* additional O atom in a-Ru50Ti50, lowest-energy site, averaged over cells: r2SCAN (remark: a learned potential made the glass) distance from O to the nearest host atom 1.95 Å, coordination number of O 4.3
* an extra O atom in amorphous Pd80Si20, mean over cells, at the highest saddle of the easiest endless path: r2SCAN (remark: a learned potential made the glass) distance from O to the nearest host atom 1.97 Å, coordination number of O 5